Computed values

With DFT-r2SCAN, we obtain for an O atom (bonded to 3 In; 3.14 Å from the defect) at interstitial H (charge +1; as a hydroxyl; nearest metals Zn at 2.4 Å, In at 2.6 Å, Ga at 2.7 Å, In at 3.1 Å and In at 3.1 Å) in a-InGaZnO (In:Ga:Zn = 3:1:1) (remark: not checked against measurements; a learned potential made the glass; without the cell's charged background, about 0.2 eV higher per unit of positive charge; with the core hole its sign may differ) an O 1s binding energy shift in the initial-state approximation, relative to the O mean in the pristine film of -0.47 eV and an O 1s binding energy shift without final-state effects, relative to the same atom in the absence of the defect of 0.03 eV.
Calculations on an O atom (bonded to 1 In, 1 Ga and 1 Zn; 3.36 Å from the defect) at interstitial H (charge -1; as a hydroxyl; nearest metals Ga at 2.4 Å, In at 2.7 Å, Ga at 2.7 Å, In at 2.9 Å and Ga at 3.2 Å) in amorphous InGaZnO4 (cooled at 3 K/ps) with DFT-r2SCAN (remark: not checked against measurements; a learned potential made the glass; it may ionize in a larger cell; metals trap two of the electrons, and in HSE06 such forms are almost never as stable as charge +1; without the cell's charged background, about 0.2 eV higher per unit of positive charge; with the core hole its sign may differ) yield an O 1s binding energy shift in the initial-state approximation, relative to the O mean in the pristine film of -0.10 eV and an O 1s binding energy shift without final-state effects, relative to the same atom in the absence of the defect of -0.23 eV.
With DFT-r2SCAN, we obtain for an O atom (bonded to 3 Ga; 2.85 Å from the defect) at an O vacancy (charge +2; the missing O was bonded to 3 Ga; nearest metals Ga at 2.0 Å, Ga at 2.1 Å, Ga at 2.7 Å, Ga at 3.0 Å and Ga at 3.0 Å) in amorphous Ga2O3 (remark: not checked against measurements; a learned potential made the glass; without the cell's charged background, about 0.2 eV higher per unit of positive charge; with the core hole its sign may differ) an O 1s binding energy shift in the initial-state approximation, relative to the O mean in the pristine film of -0.35 eV and an O 1s binding energy shift without final-state effects, relative to the same atom in the absence of the defect of -0.33 eV.
Calculations on an O atom (bonded to 3 In; 2.34 Å from the defect) at interstitial H (charge +1; as a hydroxyl; nearest metals In at 2.5 Å, In at 2.5 Å, In at 2.6 Å, In at 2.7 Å and In at 2.8 Å) in amorphous In$_2$O$_3$ with DFT-r2SCAN (remark: not checked against measurements; a learned potential made the glass; without the cell's charged background, about 0.2 eV higher per unit of positive charge; with the core hole its sign may differ) yield an O 1s binding energy shift in the initial-state approximation, relative to the O mean in the pristine film of -0.23 eV and an O 1s binding energy shift without final-state effects, relative to the same atom in the absence of the defect of 0.06 eV.
With DFT-r2SCAN, we obtain for an O atom (bonded to 2 Ga and 1 Zn; 3.49 Å from the defect) at an O vacancy (charge +2; the missing O was bonded to 2 In and 2 Ga; nearest metals In at 2.2 Å, In at 2.5 Å, Ga at 2.5 Å, Ga at 2.6 Å and In at 3.0 Å) in amorphous In-Ga-Zn oxide (In:Ga:Zn = 2:1:1) (remark: not checked against measurements; a learned potential made the glass; includes a lasting rearrangement of the glass; without the cell's charged background, about 0.2 eV higher per unit of positive charge; with the core hole its sign may differ) an O 1s binding energy shift in the initial-state approximation, relative to the O mean in the pristine film of 0.90 eV and an O 1s binding energy shift without final-state effects, relative to the same atom in the absence of the defect of 0.14 eV.
Calculations on an O atom (bonded to 2 In and 2 Zn; 3.29 Å from the defect) at interstitial H (charge +1; as a hydroxyl; nearest metals Zn at 2.3 Å, Zn at 2.5 Å, In at 2.6 Å, Zn at 2.9 Å and In at 2.9 Å) in amorphous In-Zn oxide (In:Zn = 1:1) with DFT-r2SCAN (remark: not checked against measurements; a learned potential made the glass; without the cell's charged background, about 0.2 eV higher per unit of positive charge; with the core hole its sign may differ) yield an O 1s binding energy shift in the initial-state approximation, relative to the O mean in the pristine film of 0.00 eV and an O 1s binding energy shift without final-state effects, relative to the same atom in the absence of the defect of 0.14 eV.
Calculations on an O atom (bonded to 2 Ga and 1 Zn; to 1 In, 2 Ga and 1 Zn without the defect; 2.39 Å from the defect) at an O vacancy holding one H (charge +1; as H on metal; the missing O was bonded to 2 In and 2 Ga; nearest metals Ga at 2.1 Å, In at 2.2 Å, In at 2.2 Å, Ga at 2.4 Å and In at 3.5 Å) in amorphous In-Ga-Zn oxide (In:Ga:Zn = 3:2:1) with DFT-r2SCAN (remark: not checked against measurements; a learned potential made the glass; without the cell's charged background, about 0.2 eV higher per unit of positive charge; with the core hole its sign may differ) yield an O 1s binding energy shift in the initial-state approximation, relative to the O mean in the pristine film of 0.46 eV and an O 1s binding energy shift without final-state effects, relative to the same atom in the absence of the defect of 0.31 eV.
With DFT-r2SCAN, we obtain for an O atom (bonded to 2 Ga and 1 Zn; 2.65 Å from the defect) at interstitial H (charge -1; as a hydroxyl; nearest metals Ga at 2.6 Å, In at 2.6 Å, Ga at 2.6 Å, In at 2.7 Å and Ga at 3.1 Å) in a-InGaZnO (In:Ga:Zn = 2:2:1) (remark: not checked against measurements; a learned potential made the glass; it may ionize in a larger cell; metals trap two of the electrons, and in HSE06 such forms are almost never as stable as charge +1; without the cell's charged background, about 0.2 eV higher per unit of positive charge; with the core hole its sign may differ) an O 1s binding energy shift in the initial-state approximation, relative to the O mean in the pristine film of 0.48 eV and an O 1s binding energy shift without final-state effects, relative to the same atom in the absence of the defect of 0.19 eV.
With DFT-r2SCAN, we obtain for an O atom (bonded to 2 In and 1 Zn; 3.22 Å from the defect) at an O vacancy (charge 0; the missing O was bonded to 3 In; nearest metals In at 1.8 Å, In at 1.8 Å, In at 2.1 Å, Ga at 3.6 Å and Zn at 3.7 Å) in amorphous In-Ga-Zn oxide (In:Ga:Zn = 3:1:2) (remark: not checked against measurements; a learned potential made the glass; with the core hole its sign may differ) an O 1s binding energy shift in the initial-state approximation, relative to the O mean in the pristine film of -0.31 eV and an O 1s binding energy shift without final-state effects, relative to the same atom in the absence of the defect of -0.04 eV.
Calculations on an O atom (bonded to 1 Ga and 2 Zn; 3.62 Å from the defect) at an O vacancy holding two H (charge +2; as one H on metal and a hydroxyl; the missing O was bonded to 2 Ga and 1 Zn; nearest metals Ga at 1.4 Å, Zn at 1.9 Å, Ga at 2.3 Å, Zn at 3.6 Å and Zn at 3.6 Å) in amorphous Ga-Zn oxide (Ga:Zn = 1:5) with DFT-r2SCAN (remark: not checked against measurements; a learned potential made the glass; includes a lasting rearrangement of the glass; without the cell's charged background, about 0.2 eV higher per unit of positive charge; with the core hole its sign may differ) yield an O 1s binding energy shift in the initial-state approximation, relative to the O mean in the pristine film of -0.57 eV and an O 1s binding energy shift without final-state effects, relative to the same atom in the absence of the defect of -0.07 eV.
Calculations on an O atom (bonded to 2 Ga and 1 Zn; 3.73 Å from the defect) at an O vacancy (charge +2; the missing O was bonded to 2 Ga and 1 Zn; nearest metals Zn at 2.2 Å, Ga at 2.3 Å, Ga at 2.6 Å, Zn at 3.3 Å and Zn at 3.5 Å) in a-InGaZnO (In:Ga:Zn = 1:2:1) with DFT-r2SCAN (remark: not checked against measurements; a learned potential made the glass; without the cell's charged background, about 0.2 eV higher per unit of positive charge; with the core hole its sign may differ) yield an O 1s binding energy shift in the initial-state approximation, relative to the O mean in the pristine film of 0.17 eV and an O 1s binding energy shift without final-state effects, relative to the same atom in the absence of the defect of -0.01 eV.
With DFT-r2SCAN, we obtain for an O atom (bonded to 3 Ga; 3.46 Å from the defect) at an O vacancy holding one H (charge +1; as H on metal; the missing O was bonded to 2 In and 1 Ga; nearest metals Ga at 1.7 Å, In at 2.1 Å, In at 3.3 Å, In at 3.5 Å and Ga at 3.6 Å) in a-InGaZnO (In:Ga:Zn = 2:3:1) (remark: not checked against measurements; a learned potential made the glass; without the cell's charged background, about 0.2 eV higher per unit of positive charge; with the core hole its sign may differ) an O 1s binding energy shift in the initial-state approximation, relative to the O mean in the pristine film of -0.28 eV and an O 1s binding energy shift without final-state effects, relative to the same atom in the absence of the defect of -0.07 eV.
Calculations on an O atom (neighbours In at 2.10 Å (which has 5 O), Zn at 2.14 Å (4 O), In at 2.16 Å (5 O), In at 2.20 Å (6 O); 2.87 Å from the defect) at an O vacancy holding one H (charge +1; as H on metal; the missing O was bonded to 2 In and 2 Zn; nearest metals In at 2.1 Å, Zn at 2.2 Å, In at 2.5 Å, Zn at 2.7 Å and Zn at 2.7 Å) in non-crystalline In-Zn oxide of metal composition In:Zn = 1:3 with DFT-r2SCAN (remark: not checked against measurements; a learned potential made the glass; without the cell's charged background, about 0.2 eV higher per unit of positive charge; with the core hole its sign may differ) yield an O 1s binding energy shift in the initial-state approximation, relative to the O mean in the pristine film of 0.29 eV and an O 1s binding energy shift without final-state effects, relative to the same atom in the absence of the defect of 0.27 eV.
With DFT-r2SCAN, we obtain for an O atom (bonded to 3 In; 2.86 Å from the defect) at an O vacancy (charge 0; the missing O was bonded to 1 In and 2 Zn; nearest metals In at 1.7 Å, Zn at 1.7 Å, Zn at 2.6 Å, In at 3.5 Å and In at 3.6 Å) in non-crystalline In-Zn oxide of metal composition In:Zn = 5:1 (remark: not checked against measurements; a learned potential made the glass; with the core hole its sign may differ) an O 1s binding energy shift in the initial-state approximation, relative to the O mean in the pristine film of -0.28 eV and an O 1s binding energy shift without final-state effects, relative to the same atom in the absence of the defect of -0.16 eV.
With DFT-r2SCAN, we obtain for an O atom (bonded to 3 Ga; 3.15 Å from the defect) at an O vacancy (charge 0; the missing O was bonded to 3 Ga; nearest metals Ga at 1.5 Å, Ga at 1.8 Å, Ga at 2.1 Å, Ga at 3.2 Å and Ga at 3.5 Å) in non-crystalline In-Ga oxide of metal composition In:Ga = 1:5 (remark: not checked against measurements; a learned potential made the glass; with the core hole its sign may differ) an O 1s binding energy shift in the initial-state approximation, relative to the O mean in the pristine film of -0.49 eV and an O 1s binding energy shift without final-state effects, relative to the same atom in the absence of the defect of -0.20 eV.
Calculations on an O atom (bonded to 1 In and 3 Ga; 3.28 Å from the defect) at an O vacancy (charge +2; the missing O was bonded to 3 In and 1 Ga; nearest metals Ga at 2.0 Å, In at 2.3 Å, In at 2.5 Å, In at 2.7 Å and In at 3.3 Å) in non-crystalline In-Ga oxide of metal composition In:Ga = 1:1 with DFT-r2SCAN (remark: not checked against measurements; a learned potential made the glass; without the cell's charged background, about 0.2 eV higher per unit of positive charge; with the core hole its sign may differ) yield an O 1s binding energy shift in the initial-state approximation, relative to the O mean in the pristine film of 0.29 eV and an O 1s binding energy shift without final-state effects, relative to the same atom in the absence of the defect of 0.08 eV.